DFT results

When SiH$_{3}$SiH$_{2}$SiH$_{2}$_ad on the Si termination of tetragonal WSi$_{2}$(112) already bearing Br adatoms at an areal density of 6.4 nm⁻² (1.24 nm² surface supercell) is calculated with RPBE//rev-vdW-DF2 (remark: the same calculation in rev-vdW-DF2 missed its lab check on clean surfaces; the surface itself rearranges; the layer rearranges into a lower form than its reference), the energy of formation from SiH$_{4}$(g) and H$_{2}$(g) is 1.83 eV and the weakening of adsorption relative to the clean surface (positive if weaker) is 2.06 eV.

We ran one-shot HSE06 on r2SCAN+rVV10 orbitals and geometries on an isolated slab with 6 metal-atom layers built from bulk ferroelectric Pca21 HfO$_{2}$ in the (111) orientation (polar axis ∥ c, 1×2 cell (90 Å²), per cell: 2 OH⁻ added on the (+) face, as many H⁺ on the (−) face, 2 mid-film Hf replaced by Al, 1 O vacancy) (remark: not checked against measurements; sensitive to the arrangement of H; the k-mesh can miss a band edge) and found that its ionization potential E$_{vac}$ − E$_{VBM}$ at the positively polarized surface is 7.22 eV, its ionisation energy at the polarisation's negative face is 6.77 eV, its electron affinity (EA) on the face with positive polarisation charge is 1.62 eV, its electron affinity of the negative polar surface is 1.17 eV and its computed E$_{gap}$ (counting any surface states) is 5.60 eV.

We ran r2SCAN on an In atom (neighbours O at 2.07, 2.10, 2.13, 2.13 and 2.17 Å; nearest metal Ga at 3.10 Å; 5.12 Å from the defect) at an O vacancy holding one H (charge 0; as H on metal; the missing O was bonded to 1 In, 1 Ga and 2 Zn; nearest metals Ga at 1.8 Å, Zn at 1.9 Å, Zn at 2.2 Å, In at 2.4 Å and Zn at 3.4 Å) in amorphous InGaZnO$_{4}$ generated with a cooling rate of 270 K/ps (remark: a learned potential made the glass; it may ionize in a larger cell; this form is never the stable one in HSE06) and found that its s-projected atomic spin population (PAW sphere) is 0.005 electrons, its p-projected spin density integrated over the atomic PAW sphere is 0.001 electrons and its local d spin magnetization in the PAW sphere is 0.001 electrons.

We ran collision theory for hard spheres 5 Å across on the gas-phase oxidative addition Ir(MeCp) + GeH4 → IrH(GeH3)(MeCp) (remark: not checked against measurements; no saddle was found, and the real rate may be far lower; needs a change of spin, so may be far slower; may be far slower at low pressure) and found that its log10 of the upper-bound rate coefficient in cm³/(molecule·s) at the high-pressure limit (HPL) for the singlet route at 100 °C is -9.5, its log10 of the upper-bound rate coefficient in cm³/(molecule·s) at the high-pressure limit (HPL) for the singlet route at 200 °C is -9.5, its log10 of the upper-bound rate coefficient in cm³/(molecule·s) at the high-pressure limit (HPL) for the singlet route at 300 °C is -9.5 and its log10 of the upper-bound rate coefficient in cm³/(molecule·s) at the high-pressure limit (HPL) for the singlet route at 400 °C is -9.4.

When Cu diffusion along the Σ7 (21-30)[0001] symmetric tilt grain boundary in hcp Ru is calculated with PBEsol (remark: the same calculation in r2SCAN missed its lab check; may depend on the cell's width), the migration energy of the Cu–vacancy pair on Ru sites along [0001] is 2.00 eV and the energy barrier for Cu interstitial or interstitialcy migration along [4$\bar{5}$10] is 3.83 eV.

When atomic H adsorbed on Ir(111) precovered with 3.9 N per nm² (1.03 nm² cell) is calculated with rev-vdW-DF2 (remark: this method missed its lab check on clean surfaces), the energy of formation from H$_{2}$(g) is -0.44 eV and the weakening of adsorption relative to the clean surface (positive if weaker) is 0.06 eV.

We ran one-shot HSE06 on r2SCAN+rVV10 orbitals and geometries on a free-standing (001) film of 6 cation layers cut from polar orthorhombic (Pca21) Hf0.5Zr0.5O2 (polar axis c, Hf and Zr in alternate planes, 1×2 cell, with 2 × (OH⁻ added on the positive face and H⁺ added on the negative face), doped with 2 In for Hf and 1 O vacancy per 53 Å² cell, dopants in the outermost cation layer at the polarization's positive face) (remark: the same calculation in r2SCAN+rVV10 missed its lab check; includes a lasting rearrangement of the host; includes a rearrangement of a face with the dopants in the middle) and found that its In segregation energy relative to the film centre, negative when favourable is -0.165 eV per In.

When the reaction Al(CH3CH(CH2)CH3)3* → Al(CH3CH(CH2)CH3)2* + CH3CH(CH2)CH3* on Al/Sc-terminated Al3Sc(111) precovered with 2.0 Me-amd per nm² (2.03 nm² cell, Me-amd: N,N'-dimethylacetamidinate) is calculated with harmonic transition-state theory on r2SCAN+rVV10//rev-vdW-DF2 (remark: the same calculation in rev-vdW-DF2 missed its lab check on clean surfaces' barriers; the layer rearranges into a higher form than its reference, and a lower one may exist; may be too fast, as any rise to the separated fragments isn't counted), the log₁₀ of the forward rate constant k$_{f}$ (s⁻¹) at 200 °C is 7.0, the log₁₀ of the forward rate constant k$_{f}$ (s⁻¹) at 300 °C is 7.9, the log₁₀ of the forward rate constant k$_{f}$ (s⁻¹) at 400 °C is 8.5 and the log10 of the reactive sticking probability at 300 °C, assuming no blocking by the layer is -6.4.

We ran LAK on r2SCAN geometries on an O atom (bonded to 4 In at 2.08 to 2.58 Å) in amorphous In-Zn-O with In:Zn = 5:1 (sample 7, generated by quenching, no defect introduced) (remark: such values missed their lab check; a learned potential made the glass) and found that its electric quadrupole coupling constant C_Q of the O-17 nucleus is 4.23 MHz.

We ran rev-vdW-DF2 on diffusion of the Si self-interstitial along the coincidence interface of tetragonal MoSi2(110) with two sheets of graphene (4:13 interface supercell, layers twisted by 13.9°, graphene lattice strained 2.1% and 1.8%) (remark: the same calculation in r2SCAN missed its lab check; an idealized interface) and found that its segregation energy of the defect from the MoSi$_{2}$ lattice interior (negative = trapped at the boundary) is -4.01 eV.

We ran r2SCAN on the recoil ejection of Mo from the surface of molybdenum (100) (clean starting surface, added fluorine coverage 5.1 nm⁻²) (0 K, 0.79 nm² cell, Mo kicked outward along the normal, 9 Mo-Mo and 1 Mo-F bonds to the surface, 1.48 Å below the topmost atom) (remark: this method missed its lab check on differences between elements' cohesive energies; r2SCAN probably overstates the slab's magnetism) and found that its rigid dissociation energy for loss of neutral Mo (no atoms relaxed) is 6.80 eV.

We ran LAK ΔSCF on r2SCAN geometries on an O atom (bonded to 2 W at 2.02 to 2.12 Å, 1 Zr at 2.17 Å and 1 La at 2.49 Å; bonded to the added La; 1.4 Å outside the electrode's outer plane that the polarization points towards) at La on Zr's site (2.7 Å into the orthorhombic Hf0.5Zr0.5O2 from the electrode's outer plane that the polarization points towards) in a stack of orthorhombic Hf$_{0.5}$Zr$_{0.5}$O$_{2}$ film between (001)-oriented tungsten electrodes, with 6.0 extra oxygen atoms per square nanometer (remark: atoms' shifts narrowly missed their lab check; one small model of the interface; the stack has a lower, rebuilt form; includes a wider rearrangement of the stack; the shift's zero is unsure by a few tenths of an eV) and found that its O 1s core-level binding-energy shift relative to the mean line 3 to 5.5 Å from the metal in the defect-free orthorhombic Hf$_{0.5}$Zr$_{0.5}$O$_{2}$ is -0.23 eV.

We ran r2SCAN on a Zn atom (neighbours O at 1.97, 1.98, 2.07, 2.23 and 2.29 Å; nearest metal Zn at 2.88 Å; 2.5 Å from the defect) at interstitial H (charge +1; as a hydroxyl; nearest metals Zn at 2.3 Å, Zn at 2.4 Å, Zn at 2.5 Å, Ga at 2.8 Å and Zn at 2.8 Å) in amorphous In-Ga-Zn oxide (In:Ga:Zn = 1:3:6) (remark: such values missed their lab check; a learned potential made the glass) and found that its ⁶⁷Zn C_Q is -25.7 MHz and its EFG asymmetry parameter η is 0.17.

When Ag$_{\mathrm{Si}}$ in zinc-blende Si$_{0.5}$Ge$_{0.5}$ (an ordered alloy, charge +1, spin 1, about Cs symmetry, nucleus: Ge with 3 Si at 2.37 to 2.40 Å and 1 Ag at 2.53 Å, 4.16 Å from the atom with the most spin, mean of 2 alike) is calculated with HSE06 (remark: the isotropic part lacks core polarization), the a$_{iso}$(⁷³Ge) is -18.1 MHz and the b(⁷³Ge) (hyperfine tensor with A∥ = a + 2b) is -7.05 MHz.

We ran PBEsol on the band of the Si-O stretch of O bonded to Hf and Si (mixed with the Hf-O stretch of O bonded to Hf and Si; one mode per cell) at the reacting site after the step O-HfBr3* + H → O-HfBr2* + HBr (earlier: HfBr4 binds at O-H and loses Br as HBr) on α-cristobalite SiO$_{2}$(101) with a single-silanol density of 4.9 nm⁻² (1.6 nm² supercell) (remark: not checked against measurements; the product may have lower forms) and found that its IR intensity per cell with the field normal to the surface is 260 km/mol.

We ran HISS on N substituting for O near the a-Al$_{2}$O$_{3}$/a-InGa$_{3}$Zn$_{2}$O$_{8}$ interface (at a depth of 1.2 Å in amorphous Al$_{2}$O$_{3}$ from interface 1, with 2 Al and 1 Ga nearest neighbors) (remark: one site in one model; shallow levels aren't counted; includes a wider rearrangement of the stack; a more oxidized form may be more stable; a charge that is stable in HSE06 wasn't tried in r2SCAN) and found that its preferred charge state for a Fermi level at the valence band top of amorphous InGa$_{3}$Zn$_{2}$O$_{8}$ is 5 e and its stable charge state with the Fermi level at the conduction band minimum of a-InGa$_{3}$Zn$_{2}$O$_{8}$ is -1 e.

When SiHCl$_{2}$ adsorbed on a MnP-type RhSi(011) slab (axes b < a < c), Si-terminated and precovered with 8.8 Cl per nm² (1.58 nm² surface supercell) is calculated with optB88-vdW//rev-vdW-DF2 (remark: the same calculation in rev-vdW-DF2 missed its lab check on clean surfaces; the layer rearranges into a higher form than its reference, and a lower one may exist; an adsorbed state may be short-lived), the formation energy relative to HCl(g), SiH$_{4}$(g) and H$_{2}$(g) is -1.87 eV and the weakening of adsorption relative to the clean surface (positive if weaker) is 1.15 eV.

We ran r2SCAN-D4/SMD//B3LYP-D4 on the breaking of the Si-N bond by OH⁻(aq) in SiN_x modeled as the cluster Si(OH)$_{3}$-NHSiH$_{3}$ (etchant at 1 mol/L, no additional explicit waters, associative path) (remark: this method missed its lab check; with so few waters the separated reactants lie too high, so the etchant seems too reactive) and found that its Gibbs free energy of the reactant complex relative to the separated reactants at 25 °C is -58.9 kJ mol⁻¹, its free energy of the Si–O bond-forming transition state TS1 relative to the isolated reactants at 25 °C is 0.3 kJ mol⁻¹, its free energy of the adduct intermediate relative to the isolated reactants at 25 °C is -40.1 kJ mol⁻¹, its ΔG$_{TS2}$ (Si-N breaking + H transfer, T = 25 °C, relative to the free reactants) is 10.1 kJ mol⁻¹ and its G(product complex) − G(separated reactants) at 25 °C is -69.2 kJ mol⁻¹.

We ran r2SCAN on a Ga$_{\mathrm{Al}}$-Cl$_{\mathrm{O}}$ pair in alpha-alumina (q = +1) and found that its net atomic charge from Bader analysis for one Al atom 3.5 Å from the center of the defect is 2.52 e, its net atomic charge from Bader analysis for one O atom 3.6 Å from the center of the defect is -1.68 e, its net atomic charge from Bader analysis for one O atom 3.8 Å from the center of the defect is -1.67 e, its net atomic charge from Bader analysis for one O atom 3.9 Å from the center of the defect is -1.68 e and its net atomic charge from Bader analysis for one O atom 4.7 Å from the center of the defect is -1.68 e.

We ran r2SCAN-D4/SMD//B3LYP-D4 on HF$_{2}$⁻-mediated Si–Ge bond scission in the SiGe model cluster Si(GeH$_{3}$)(OH)F-GeH$_{3}$ in water (3 additional explicit water molecules, 1 M etchant, associative mechanism) (remark: this method missed its lab check; the vibrations don't confirm a saddle) and found that its ΔG$_{TS2}$ relative to the free reactants (Si-Ge breaking, T = 25 °C) is 33.2 kJ mol⁻¹.

We ran r2SCAN on HSE06 geometries on a v$_{\mathrm{N}}$-Be$_{\mathrm{B}}$ pair in h-boron nitride [No. 194] (at the measured lattice, charge -1, spin 1/2, about C2v symmetry, nucleus: N with 3 B at 1.44 to 1.45 Å, 4.09 Å from the atom with the most spin, mean of 2 alike) (remark: in a test radical the isotropic part was over 25% off the all-electron value) and found that its isotropic part of the nitrogen-14 hyperfine tensor is 1.70 MHz and its dipolar hyperfine coupling T of ¹⁴N (A∥ = A$_{iso}$ + 2T) is 0.45 MHz.

We ran r2SCAN-D4//ωB97X-D3(BJ) on the gas-phase dissociative ionization e⁻ + PH2(hmds) → PH(hmds)⁺ + H + 2 e⁻ (hmds: bis(trimethylsilyl)amido) (remark: not checked against measurements) and found that its 0 K thermochemical threshold energy is 9.55 eV.

When molecular O$_{2}$ trapped interstitially in an amorphous In/Ga/Zn oxide, In:Ga:Zn = 2:1:2 (void-adjacent site where it sits as triplet O$_{2}$ in charge state 0, neither O bonded to a metal) is calculated with HSE06 (relaxed in HSE06) (remark: a learned potential made the glass; not checked against measurements, and a related check on crystals missed; one site in one model; includes a lasting rearrangement of the glass), the charge-state transition level (0/2-) under the CBM is 0.75 eV and the charge-state transition level (0/-) under the CBM is 0.43 eV.

We ran ωB97M-V//r2SCAN+rVV10 on pyridine adsorbed on GaN(10-10), with one OH on each top Ga and one H on each top N (associative (non-dissociative) adsorption at 1.01 nm⁻²) (remark: not checked against measurements) and found that its adsorption energy (negative if bound) is -0.64 eV.

When O_i point defect near the interface of a-La$_{2}$O$_{3}$ on a-SiO$_{2}$ (z = 3.2 Å into a-La$_{2}$O$_{3}$ (z = 0 at interface 1), bonding neighbors: q = +2, 4 La + 1 O, and q = -2, 4 La) is calculated with r2SCAN (remark: one site in one model; shallow levels aren't counted; includes a wider rearrangement of the stack; the defect moves or rebonds away from this site; its depth differs with its charge), the preferred charge state for a Fermi level at the valence band top of amorphous La$_{2}$O$_{3}$ is 2 e and the stable charge state with the Fermi level at the conduction band minimum of a-La$_{2}$O$_{3}$ is -2 e.

We ran r2SCAN with semicore states on an O atom (bonded to 2 Ga and 1 Zn at 1.81 to 1.95 Å) in a-In–Ga–Zn–O with cation ratio In:Ga:Zn = 1:4:1 (sample 8, generated by quenching, no defect introduced) (remark: such values missed their lab check; a learned potential made the glass) and found that its electric quadrupole coupling constant C_Q of the O-17 nucleus is 3.90 MHz.

When sulfur ad-atom on a free-standing InSe sheet one layer thick is calculated with HSE06 (remark: not checked against measurements), the binding energy of the free neutral atom to the sheet (positive if bound) is 1.69 eV.

When an H atom (of a hydroxyl; nearest O at 0.968 and 2.25 Å; its O has Zn at 1.96 Å (which has 5 O), Zn at 2.02 Å (4 O), Zn at 2.03 Å (4 O)) at interstitial H (charge +1; as a hydroxyl; nearest metals Zn at 2.5 Å, Zn at 2.6 Å, Zn at 2.6 Å, Zn at 2.7 Å and Zn at 2.9 Å) in amorphous In-Zn-O with In:Zn = 1:2 is calculated with HSE06 on r2SCAN geometries (remark: such values missed their lab check, which had only other elements; a learned potential made the glass), the ²H quadrupole coupling constant C_Q is 0.290 MHz and the EFG asymmetry parameter η is 0.02.

We ran r2SCAN molecular dynamics on the recoil ejection of O from the surface of initially bare cubic TaN(100), then modified (N replaced by O: 5.2 per nm²) (outermost surface O, 2-fold coordinated to Ta, one run after a 9.127 eV kick straight out along the normal, lateral cell area 0.77 nm², 0 K) and found that its restoring force on O at 5.32 fs is 5.73 eV/Å, its restoring force on O at 11.77 fs is 5.27 eV/Å, its restoring force on O at 20.36 fs is 2.23 eV/Å, its restoring force on O at 29.19 fs is 1.43 eV/Å, its restoring force on O at 43.96 fs is 0.62 eV/Å and its restoring force on O at 58.46 fs is 0.33 eV/Å.

We ran ωB97M-V/C-PCM//B3LYP-D4 on H2O attack on the Si-P bond of SiF$_{3}$-PH$_{2}$ (P-doped Si cluster model) in aqueous solution, leading to its cleavage (associative mechanism, in pure water, 3 extra water molecules treated explicitly) (remark: this method missed its lab check) and found that its G$_{rel}$ of the 1st intermediate (adduct, T = 25 °C, referenced to separated reactants) is 19.8 kJ mol⁻¹, its relative free energy at 25 °C of the adduct formed as the second intermediate, with the sum of the isolated reactants set to zero is 26.5 kJ mol⁻¹, its Gibbs free energy of TS3 (2 H transfers) relative to the separated reactants at 25 °C is 51.5 kJ mol⁻¹, its Gibbs free energy of the third intermediate (adduct) relative to the separated reactants at 25 °C is 13.0 kJ mol⁻¹, its ΔG of adduct intermediate IM4 with respect to the separate reactants at 25 °C is -30.8 kJ mol⁻¹ and its Gibbs energy of TS-5 relative to the free reactants, Si-P breaks and H transfer, at 25 °C is -22.0 kJ mol⁻¹.

When wurtzite ZnS with Cd on 33.3% of the cation sites (stress-free, one quasi-random Zn32Cd16S48 cell, uniform polarization reversal through the layered hexagonal structure) is calculated with r2SCAN+rVV10 (remark: this method missed its lab check; real films switch at far lower fields), the E$_{c}$,int from the path's maximum slope, forward direction is 32.7 MV/cm and the intrinsic coercive field from the maximum slope of the switching path, backward is 32.9 MV/cm.

When interstitial B at the Σ5 (310)[001] symmetric tilt grain boundary in CsCl-type NiAl (boron at an areal density of one atom per 0.52 nm² of interface, tensile loading normal to the interface at 0 K, no transverse strain allowed, 112-site bicrystal with a minimum width of 5.7 Å and interfaces 13 Å apart) is calculated with r2SCAN, the average transverse stress at the maximum normal stress, tensile positive is 17.2 GPa and the boundary-plane shear stress at maximum normal stress is 0.0 GPa.